First-principles data

[r2SCAN with HSE06 band edges] Ba₂SrTeO₆ (space group No. 148) (remark: only lower bounds): p type limit above valence band = 1.04 eV, n type limit below conduction band = 1.45 eV
[r2SCAN+rVV10 with HSE06 band edges] MgCd₄Te₅ (space group No. 160): p type limit above valence band = -0.07 eV, n type limit below conduction band = -0.17 eV
[r2SCAN with HSE06 band edges] Ge5Si11 (space group P1): p type limit above valence band = -1.50 eV, n type limit below conduction band = -0.99 eV
[r2SCAN with HSE06 band edges] PtSi₃As₂ (space group No. 1): p type limit above valence band = -0.27 eV, n type limit below conduction band = -0.11 eV
[r2SCAN+rVV10 with HSE06 band edges] Cu2CdSnTeSe3 (space group Cm): p type limit above valence band = 0.02 eV, n type limit below conduction band = 0.07 eV
[r2SCAN with HSE06 band edges] BaSrMgSi2O7 (space group P21) (remark: only lower bounds): p type limit above valence band = 1.47 eV, n type limit below conduction band = 0.51 eV
[r2SCAN with HSE06 band edges] GaAl₂P₃ (space group No. 9): p type limit above valence band = -0.22 eV, n type limit below conduction band = -0.60 eV
[r2SCAN with HSE06 band edges] NbSbO4 (space group Pna21): p type limit above valence band = 1.12 eV, n type limit below conduction band = 0.97 eV